DFT results

1. Hf3ZrN4 [P63/mmc], (10-10) surface, ending in Zr (out of Hf2ZrN2) over 2 N (out of Hf2N4), 2 Hf (out of Hf2ZrN2), ZrN2 (out of Hf2ZrN2), Hf2N2 (out of Hf2N4), Hf2N2 (out of Hf2ZrN2) and Hf2ZrN2: r2SCAN azimuthally averaged tensile surface stress 2.1 N/m
2. NiO4F2 [Pca21], (110) surface plane, O-terminated, with O and O beneath: r²SCAN+rVV10 azimuthally averaged tensile surface stress 0.1 N/m
3. silicon ditelluride [I-42d], (110) surface plane, SiTe2-terminated, with SiTe2 beneath: r²SCAN+rVV10 azimuthally averaged tensile surface stress 0.2 N/m
4. Os2BaP2 [I4/mmm], (101) surface plane, terminated by a half layer of Ba, with Os beneath: r2SCAN azimuthally averaged tensile surface stress 1.1 N/m
5. Mg2Th [Fd-3m], (100) surface plane, terminated by a half layer of Mg, with Th beneath: r2SCAN azimuthally averaged tensile surface stress 0.6 N/m
6. cubic Laves phase Ni2Hf, (110) surface plane, terminated by a half layer of Ni, with HfNi beneath: r2SCAN azimuthally averaged tensile surface stress 0.8 N/m
7. Bi3Ba2 [Immm], (011) surface plane, Bi-terminated, with Ba beneath: r²SCAN+rVV10 azimuthally averaged tensile surface stress 0.7 N/m
8. Pt3Si [C2/m], (110) surface plane, Pt-terminated, with Pt2Si beneath: r2SCAN azimuthally averaged tensile surface stress 3.9 N/m
9. Ga2Ca5N4 [Cmce], (100) surface plane, Ga2Ca5N4-terminated, with Ga2Ca5N4 beneath: r2SCAN azimuthally averaged tensile surface stress 1.1 N/m
10. C2H4CuN8O2 [P-1], (10-1) surface plane, H-terminated, with N beneath: r²SCAN+rVV10 azimuthally averaged tensile surface stress 0.0 N/m
11. Pt2LaSr [Amm2], (100) surface plane, terminated by a half layer of SrPt, with LaPt beneath: r2SCAN azimuthally averaged tensile surface stress 0.9 N/m
12. CuHf4Si4 [C2/m], (001) surface plane, HfSi-terminated, with HfSi and Cu beneath: r2SCAN azimuthally averaged tensile surface stress 2.0 N/m